Calculated properties

α-cristobalite SiO2(101) slab with 4.9 single Si–OH groups per square nanometer of surface, reaction O-Ga(NMe2)2* + H2O → O-Ga(NMe2)(OH)* + HNMe2 (co-reactant's ligand exchange; following O-H* + Ga(NMe2)3 → O-Ga(NMe2)2* + HNMe2; the grafted Ga is bonded to one O and one OH of the surface), 1.63 nm² cell by r²SCAN+rVV10 → TS bond length of the new Ga-O bond 1.98 Å, TS bond length of the new H-O bond 1.68 Å, TS bond length of the new H-N bond 1.43 Å, interatomic O-H distance at the TS for the shorter of two bonds that break 1.00 Å, transition-state O-H bond length, longer of the two bonds broken 1.13 Å, saddle-point distance R(Ga···N) of the bond broken in the reaction 1.91 Å